formula & case & method & remark & result \\
\hline
(101) face of alpha-cristobalite SiO₂ carrying 4.9 hydroxyls per square nanometre as single silanols & Hf atom (in C6H18HfN3; bonded to 3 N, and to 2 O of the surface) of the adsorbed product of the step O-H* + HfCp(NMe2)3 → O-Hf(NMe2)3* + CpH, coverage 0.61 per nm² & PBEsol ΔSCF on r2SCAN+rVV10 geometries & not checked against measurements; the product may have lower forms; less sure for a transition metal in a compound & ΔBE(Hf 4f7/2) relative to Hf bonded to 3 N and 5 C in HfCp(NMe2)3(g) 0.55 eV \\
hydroxylated monoclinic HfO2(-111), with 2.3 terminal OH and 2.3 bridging OH per nm² & surface Hf atom (bonded to 6 O, and to Cl of the adsorbate; 1.7 Å below the adsorbate-free surface's top heavy atom) beside the adsorbed product of the step O-H* + O-HfCl3* → (O)2HfCl2* + HCl (earlier: HfCl4 binds at O-H and loses Cl as HCl), coverage 0.76 per nm² & PBEsol ΔSCF on r2SCAN+rVV10 geometries & its lab check passed, but had no case like this; the product may have lower forms; less sure for a transition metal in a compound & XPS chemical shift of Hf 4f7/2 from the substrate component 0.32 eV \\